First-principles data

NaGdSe2 (R-3m), -1.6% biaxial strain parallel to (0001)
functional: PBEsol0
volume: 25 Å³ per atom

χ-WCo3
functional: HSE06
density of states within about 0.2 eV of the Fermi level: 0.248 states/eV per atom
spin polarisation near the Fermi level: -18.77 %
largest spin moment on one atom: 1.180 μB

ScGeSe3 (Cmc2_1)
functional: HSE06
remark: doubtful: it includes the strain energy of another functional's geometry
formation energy: -1.0 eV per atom

LuMnNO (P4/mmm)
functional: PET-OMat-S (machine-learned potential)
remark: not the ground state; without LO-TO splitting
highest zone-center phonon: 474 cm⁻¹

Ga2SSe2 (Imm2)
functional: r²SCAN
volume: 24 Å³ per atom

CsKRb2Mg4As4 (I4mm)
functional: r²SCAN
electron effective mass: 0.17 electron masses

PdCuZnAl (P4mm)
functional: LDA
remark: doubtful: it includes the strain energy of another functional's geometry
formation energy: -0.5 eV per atom

Ti4Cr (I4/m), on the lattice of V4Cr
functional: GGA-PBEsol
density of states within about 0.2 eV of the Fermi level: 1.184 states/eV per atom